With r²SCAN+rVV10, we obtain for rhodium substituting for nickel (Rh_{Ni}) in 2H-barium nickelate (1 out of 6) a substitution energy of 0.88 eV.
With PBEsol, we obtain for LaMo11Ir4 (P1, no. 1) (pair in the far arrangement) (remark: doubtful: the cells may differ in a second way, such as a distortion that only some of them made, so their differences needn't come from the stated change) an electronic density of states near the Fermi level (within about 0.4 eV) of 1.013 states/eV per atom and an energy change ΔE on forming the pair from isolated defects of -0.623 eV.
With r²SCAN+rVV10, we obtain for zinc substituting for lithium (Zn_{Li}) in Li2CrO2F (P-3m1, no. 164) (1 out of 8) (remark: not the ground state) a net spin magnetization integrated over the cell of 11 μ_B and a highest spin magnetic moment among all atomic sites of 2.393 μ_B.
With rev-vdW-DF2, we obtain for YZrP2(10-10) surface (R-3m, no. 166) (8.8 Å thick film) a calculated E_gap of 0.00 eV.
Calculations on iridium substituting for aluminum (Ir_{Al}) in alumina (Pbcn, no. 60) (1 out of 16) with mTASK yield a calculated maximum gap around the Fermi energy of 4.046 eV and a calculated energy separation between the highest filled and lowest empty states of 4.046 eV. In the lab, undoped Al2O3 (corundum, R-3c) shows a band gap of 9.1 eV (300 K, normal-incidence specular reflectance).
With HSE06, we obtain for a neutral Mg interstitial in MgGe2I6 (P-1) (36-atom cell) a calculated maximum gap around the Fermi energy of 2.100 eV and a calculated energy separation between the highest filled and lowest empty states of 2.100 eV.
Calculations on Cd2Hg2STe3(0 1 0) surface (Cm, no. 8) (11.2 Å thick film) with HSE06 yield an electron affinity (EA) of 4.28 eV.
With r2SCAN, we obtain for AgSn2Sb3 (Cc, no. 9) an electronic density of states near the Fermi level (within about 0.4 eV) of 0.136 states/eV per atom.
With rMS-RPBEl, we obtain for MnFe2CoPt2(1 1 0) surface (P4mm, no. 99) (3.7 Å thick film) a work function φ of 4.59 eV.
Calculations on a sheet of HfPt2S6 (R-3, no. 148) (2L) with r²SCAN+D3(BJ) yield a hole effective mass (harmonic mean over directions) of 1.028 m0.
With SOGGA, we obtain for germanium substituting for arsenic (Ge_{As}) (4-fold site) in Ba3PAs (Cmmm, no. 65) (1 out of 6) (remark: doubtful: it includes the strain energy of another functional's geometry) a substitution energy of 1.68 eV.
Calculations on VCr2(0 0 1) surface (I4/mmm, no. 139) (8.6 Å thick film) with PBEsol yield a mean distance to the closest neighbouring atom of 2.442 Å, a slab thickness d between the centres of the outermost atoms of 7.067 Å and a closest atom–atom distance of 2.439 Å.
With r2SCAN, we obtain for Ga4AlAs3Sb2 (R3m, no. 160) a formation energy from the elements of -0.34 eV atom⁻¹.
Calculations on Rh substituting for Ir in MgIrZn2 (I4/mmm) (1 in 9) with r2SCAN yield a substitution energy of -0.27 eV.
With r2SCAN, we obtain for Au2AgSn4 (R-3m, no. 166) a formation energy from the elements of -0.04 eV atom⁻¹.
Calculations on UNCl (P4/nmm) with PBEsol yield a magnetization M of 0.67 Bohr magnetons per atom.
With HSE06, we obtain for BaMgCuAs2(1 0 0) surface (I-4m2, no. 119) (8.4 Å thick film) a calculated E_gap of 0.00 eV.
With SevenNet-0 (machine-learned potential), we obtain for Ca4S3(10-11) surface (R-3m, no. 166) (10.2 Å thick film) an E_surf of 0.74 J/m^2.
Calculations on Zr4In2N (I41/amd, no. 141) with r2SCAN yield a lattice parameter a of 4.411 Å and a lattice constant c of 28.14 Å.
With PBEsol, we obtain for RbKMgH4(1 0 0) surface (I4mm, no. 107) (8.1 Å thick film) an electron affinity (EA) of 0.81 eV.
Calculations on a neutral vacancy on the sodium sublattice (V_{Na}) in KNaAl2Si2 (P4mm, no. 99) (48 atoms per supercell) with r²SCAN+D4 yield a calculated energy separation between the highest filled and lowest empty states of 0.000 eV.
With r²SCAN+SOC, we obtain for CdZnSSe(1 1 0) surface (Pmn21, no. 31) (14.0 Å thick film) (remark: doubtful: it includes the strain energy of another functional's geometry) an E_surf of 0.39 J/m^2.
With HLE16, we obtain for Zn5S3Se2(0 1 0) surface (Imm2, no. 44) (9.7 Å thick film) an electron affinity (EA) of 4.12 eV.
With r2SCAN, we obtain for Cs2TlAs (P21/m, no. 11) a lattice parameter a of 8.269 Å, a unit-cell edge length b of 5.095 Å, a lattice constant c of 8.507 Å and a lattice angle β of the conventional cell of 112.0 deg.
With PBEsol, we obtain for neutral antisite selenium on the carbon sublattice (Se_{C}) in Hf2CSe (P63/mmc, no. 194) (32 atoms per supercell) an electronic density of states near the Fermi level (within about 0.4 eV) of 0.283 states/eV per atom.
With r²SCAN+rVV10, we obtain for a neutral vacancy on the sulfur sublattice (V_{S}) (site 3 of 4) in W2S2SeTe (P3m1, no. 156) (36 atoms per supercell) an average displacement of first-nearest-neighbor atoms away from the defect site of -0.002 Å and a largest displacement magnitude among host-lattice atoms of 0.079 Å.
Calculations on Ba2CoN2 (C2/m, no. 12) with vdW-DF-cx yield an electronic density of states near the Fermi level (within about 0.2 eV) of 0.520 states/eV per atom, a degree of spin polarisation around EF of -44.08 % and a highest spin magnetic moment among all atomic sites of 0.725 μ_B.
With HISS, we obtain for neutral interstitial oxygen (O_{i}) in RuRh4 (C2/m, no. 12) (30 atoms per supercell) an electronic density of states near the Fermi level (within about 0.4 eV) of 0.745 states/eV per atom.
Calculations on ZrFeRhGa (F-43m) with OFR2 yield an electronic density of states near the Fermi level (within about 0.2 eV) of 0.137 states/eV per atom.
Calculations on Ge substituting for Si in Pd2Si (P4/nmm) (1 in 8) with LAK (remark: doubtful: it includes the strain energy of another functional's geometry) yield a substitution energy of 0.32 eV.
Calculations on Zr4RhGe(1 0 0) surface (I422, no. 97) (6.5 Å thick film) with PBEsol yield a work function φ of 3.38 eV.
Calculations on the (11-20) surface of Mo2Ru5 (R-3m) (6.7 Å film) with r2SCAN yield a mean distance to the closest neighbouring atom of 2.552 Å, a slab thickness d between the centres of the outermost atoms of 5.252 Å and a closest atom–atom distance of 2.495 Å.